At the HSE06 level, AlGa$_5$InSb$_7$ (space group Cm, no. 8) (distant dopant pair) shows a calculated widest gap near the Fermi level of 0.737 eV, a calculated gap between filled and empty levels of 0.737 eV and an interaction energy of the pair (negative for attraction) of -0.018 eV.
At the PBEsol level, V$_\text{Sc}^{0}$ (site 2 of 2) in SSc$_2$ (space group P6$_3$mc, no. 186) (supercell of 24 atoms) shows a density of states within about 0.4 eV of the Fermi level of 0.917 states/eV per atom.
At the LDA level, the (001) surface of CrGe2 (space group Pnma) (12.3 Å film) (remark: doubtful: it includes the strain energy of another functional's geometry) shows a surface energy of 2.25 J/m2.
At the HSE06 level, a (11-20) film of MgYPt4Al2 (about 9 Å thick (on the ordered crystal's own axes), with Zn for the outermost Mg) shows a density of states within about 0.2 eV of the Fermi level of 0.348 states/eV per atom.
According to HSE06, V$_\text{Mg}^{0}$ in CaInMg (space group P31m, no. 157) (supercell of 27 atoms) has a density of states within about 0.4 eV of the Fermi level of 0.514 states/eV per atom.
According to PBEsol, AgNi$_5$Rh$_3$ (space group Fmm2, no. 42) has a net magnetic moment of 0.58 μB/atom.
According to r²SCAN, Cd substituting for Hg in Cu2HgSnSTe3 (space group Cm) (1 in 4) has a lattice constant a of 8.601 Å, a lattice constant b of 8.625 Å, a lattice constant c of 7.345 Å, a mean distance from the doped site to its 4 nearest neighbours of 2.771 Å and a change in volume per atom of -0.086 %.
According to DD-r²SCANH, Ga$_\text{N}^{0}$ (site 2 of 7) in AlGa$_6$N$_7$ (space group Cm, no. 8) (supercell of 28 atoms) (remark: doubtful: the moment doesn't fit the electron count, so bands are partly filled on this k-mesh) has a calculated widest gap near the Fermi level of 1.354 eV, a calculated gap between filled and empty levels of 0.000 eV, a net spin moment of the cell of 1 μB and a largest spin moment on one atom of 0.171 μB.